compound  space group  system  theory  remark  result
gaseous BMeF2⁺  -  doublet, cation of: difluoro(methyl)borane  ωB97X-D3(BJ)  a structure keeps a stray imaginary mode  zero-point energy 1.158 eV; highest harmonic wavenumber 3244 cm-1
Hf₀.₅Zr₀.₅O₂:(Nb,N) in the polar Pca2₁ phase, 6.25% cation-site Nb and 3.12% anion-site N  -  stress-free, one quasi-random Hf15Zr15Nb2O62N2 cell, uniform polarization reversal with oxygen crossing the cation planes, through Pbcm  HSE06 on r2SCAN+rVV10 geometries  -  theoretical band gap (at the transition state) 4.60 eV
Al(C₂H₅)₃Cl on the Al/Ir-terminated (110) surface of IrAl  -  -  rev-vdW-DF2  a bond is so stretched that an adsorbate may be little more than its pieces; some starts fell apart, so it may be short-lived  shortest bond from adsorbate Al to surface Ir 2.54 Å; shortest bond from adsorbate Al to surface Al 2.89 Å; shortest bond from adsorbate C to surface Ir 2.27 Å; shortest bond from adsorbate C to surface Al 2.46 Å; shortest bond from adsorbate H to surface Al 1.96 Å; shortest bond from adsorbate Cl to surface Al 2.61 Å
near-surface outward diffusion of atomic C in the Al-terminated Al₃Ta(110) slab  -  1.4 C atoms/nm², from its most stable site up to 2.15 Å deep to that on the surface  rev-vdW-DF2  not checked against measurements  rate prefactor (300 °C) 9.4e+12 s⁻¹
wurtzite Al₀.₇₅Sc₀.₂₅N with silicon substituted on 6.25% of cation sites and a compensating cation-vacancy concentration of 2.08% of cation sites  -  (0001) film at -1% biaxial strain, one quasi-random Al32Sc12Si3N48 cell  r2SCAN+rVV10  not checked against measurements  static permittivity perpendicular to c (at fixed strain) 9.15; static permittivity along c (at fixed strain) 11.85
palladium monogermanide  Pnma  slip along [001] on the (010) plane, between atomic planes 1.78 Å apart, axes b < a < c  r²SCAN  not checked against measurements  unstable stacking fault energy (relaxed only along the normal) 1190 mJ/m²; fraction of the slip at the energy's maximum (relaxed only along the normal) 0.29; greatest restoring stress (relaxed only along the normal) 11.89 GPa
4H-SiC  P63mc  N on C's site next to interstitial H, 4H polytype, charge +1, spin 1/2, on the quasi-cubic site of C, about Cs symmetry, nucleus: Si with 4 C at 1.88 to 1.91 Å and 1 H at 2.00 Å, 2.0 Å from the atom with the most spin  r2SCAN on HSE06 geometries  this charge is never the stable one; the isotropic part lacks core polarization  isotropic ²⁹Si hyperfine coupling a -44.7 MHz; axial ²⁹Si hyperfine coupling b (A∥ = a + 2b) 0.86 MHz
the gas-phase dissociation ZrF(OH)2 → Zr(OH)2 + F  -  -  ωB97M-V//ωB97X-D3(BJ)  not checked against measurements; a ground state's spin is unsure  bond dissociation energy at 0 K 7.01 eV
amorphous In-Zn mixed oxide with a molar In-to-Zn ratio of 1:2  -  O atom (bonded to 3 In and 1 Zn at 1.97 to 2.40 Å), defect-free, quenched sample 1  r²SCAN  such values missed their lab check; a learned potential made the glass  quadrupole coupling C_Q of ¹⁷O 2.83 MHz; field-gradient asymmetry η 0.49
HF-mediated In–O bond scission in [In(OH)₃–OSi(OH)₃]⁻ (In silicate cluster model) in water  -  3 further explicit waters, etchant at 1 mol/L, a path on which the metal first binds the new group  PBE0-D3(BJ)/SMD//B3LYP-D4  this method missed its lab check; includes the metal's uptake of water; the metal may hold too few waters; forms with a further bridge, which can be much lower, were left out  Gibbs energy of the reactant complex relative to the separated reactants (25 °C) -26.8 kJ/mol; Gibbs energy of the first transition state relative to the separated reactants (In-F forms, 25 °C) -4.3 kJ/mol; Gibbs energy of the first intermediate relative to the separated reactants (with the bond whole and a new group other than water on the metal, 25 °C) -33.3 kJ/mol; Gibbs energy of the second transition state relative to the separated reactants (2 H transfers, 25 °C) -3.4 kJ/mol; Gibbs energy of the second intermediate relative to the separated reactants (with the bond whole and a new group other than water on the metal, 25 °C) -17.6 kJ/mol; Gibbs energy of the third transition state relative to the separated reactants (In-O breaks, 25 °C) -9.2 kJ/mol
wurtzite GaN with Li on 4.17% of the cation sites and Ti on 8.33% of the cation sites  -  stress-free, one quasi-random Ga42Ti4Li2N48 cell  HSE  the same calculation in r2SCAN+rVV10 missed its lab check  optical permittivity perpendicular to c 5.29; optical permittivity along c 5.45
PO(OMe)3 adsorbed on hydroxylated α-Al2O3(0001), with 15.3 bridging OH per nm²  -  coverage 0.73 per nm², intact  r2SCAN+rVV10  -  net Bader charge on the adsorbate 0.01 e; vacuum level shift on adsorption -0.57 eV
breakup of the free negative ion RhH(PF₃)₄⁻ into Rh(PF₃)₄ and H⁻ fragments  -  -  ωB97M-V//ωB97X-D3(BJ)  not checked against measurements  dissociation energy at 0 K 3.49 eV
gaseous IrClBr⁺  -  quintet, cation of: bromochloroiridium  B2GP-PLYP-D3(BJ)//ωB97X-D3(BJ)  the singlet is spin-contaminated, so the true gap may differ much; a ground state's spin is unsure  electronic energy of the singlet relative to the quintet 0.31 eV
amorphous InGaZnO₄ with a low mass density of 5.53 g cm⁻³  -  Zn atom (neighbours O at 2.01, 2.02, 2.03 and 2.47 Å; H at 1.71 Å; nearest metal Zn at 2.81 Å; 1.71 Å from the defect) at interstitial H (charge -1; as H on metal; nearest metals Zn at 1.7 Å, In at 1.9 Å, Zn at 2.9 Å, In at 2.9 Å and In at 3.4 Å)  r²SCAN  not checked against measurements; a learned potential made the glass; usually not the lowest form at this charge; without the cell's charged background, about 0.2 eV higher per unit of positive charge; with the core hole its sign may differ  initial-state Zn 1s binding-energy shift (relative to its element's mean in the defect-free film) 0.79 eV; initial-state Zn 1s binding-energy shift (relative to the same atom without the defect) 0.26 eV
amorphous In-Zn mixed oxide with a molar In-to-Zn ratio of 1:1  -  O atom (neighbours Zn at 1.98 Å (which has 4 O), Zn at 1.99 Å (4 O), In at 2.12 Å (6 O), In at 2.38 Å (6 O)), defect-free, quenched sample 3, 1 eV broadening, energy scale calibrated to ZnO's measured peak  r2SCAN with half a core hole  not checked against measurements; a learned potential made the glass  peak cross-section of the O K-edge absorption (1st of 2 peaks) 1.32 Mb; peak cross-section of the O K-edge absorption (2nd of 2 peaks) 0.86 Mb
O interstitial in 3:1:2 (In:Ga:Zn) amorphous In-Ga-Zn oxide  -  at a site where it rests at charge 0 as a peroxide ion, with O bonded to Zn at 2.02 Å, and O bonded to Zn at 1.93 Å, Ga at 1.98 Å, In at 2.39 Å  HSE  a learned potential made the glass; not checked against measurements, and a related check on crystals missed; a single hole may be bound too weakly; one site in one model  transition level below conduction band (0/-1) 0.61 eV; transition level below conduction band (-1/-2) 1.02 eV; transition level above valence band (0/-1) 1.59 eV; transition level above valence band (-1/-2) 1.17 eV
gas-phase addition Nb((CH3)3CN)(N(CH3)2)3 + SiH4 → NbH(SiH3NC(CH3)3)(N(CH3)2)3  -  -  transition-state theory with Eckart tunneling on ωB97M-V//ωB97X-D3(BJ)  not checked against measurements; may be far slower at low pressure  log10 of the reaction probability per collision (100 °C, high-pressure limit) -13.9; log10 of the reaction probability per collision (200 °C, high-pressure limit) -12.0; log10 of the reaction probability per collision (300 °C, high-pressure limit) -10.8; log10 of the reaction probability per collision (400 °C, high-pressure limit) -9.9
F-43m phase of GaAs with N-for-As substitution at 6.25% of the As positions (doping level 1.4×10²¹ cm⁻³)  -  periodic array of neutral dopants, at the undoped r2SCAN lattice, no spin-orbit coupling  TASK on r2SCAN geometries  not checked against measurements  shift on doping of the lowest level into which the conduction band edge splits -0.820 eV; spectral weight of the lowest level into which the conduction band edge splits 71 %; shift on doping of the second-lowest level into which the conduction band edge splits 1.119 eV; spectral weight of the second-lowest level into which the conduction band edge splits 14 %; shift on doping of the third-lowest level into which the conduction band edge splits 1.484 eV; spectral weight of the third-lowest level into which the conduction band edge splits 11 %
polar Pca2₁ phase of HfO₂ with 6.25 cat.% Sn  -  (111) film at 0% biaxial strain, one quasi-random Hf30Sn2O64 cell  r2SCAN+rVV10  -  mean Born effective charge of Sn 4.55 e; mean Born effective charge of Hf 5.19 e; mean Born effective charge of O -2.58 e
the gas-phase dissociative electron attachment e⁻ + GeF4(NCMe) → GeF4⁻ + MeCN  -  NCMe: acetonitrile  PBE0-D3(BJ)//ωB97X-D3(BJ)  not checked against measurements  thermochemical threshold energy at 0 K -1.18 eV
O segregated to the coincidence interface between Rh(111) and TiN(001)  -  substituting on the most compressed Rh site, one solute atom per 1.00 nm², matched at 16:11 surface cells, rotated by 4.3°, TiN strained by 2.4% and -0.8%  r²SCAN  not checked against measurements; an idealized interface, with no sites tried inside the TiN; the solute relaxes over 1 Å off that site  segregation energy from an interstitial site in bulk Rh (negative if bound) -0.32 eV
anion dissociation (GeCl₃(OCH₂CF₃)⁻ → GeCl₂(OCH₂CF₃)⁻ + Cl, gas phase)  -  -  ωB97M-V//ωB97X-D3(BJ)  not checked against measurements  dissociation energy at 0 K 1.82 eV
gas-phase dissociative electron attachment e⁻ + ZnCl(NMe2) → ZnCl⁻ + NMe2  -  -  PBE0-D3(BJ)//ωB97X-D3(BJ)  not checked against measurements  thermochemical threshold energy at 0 K 0.61 eV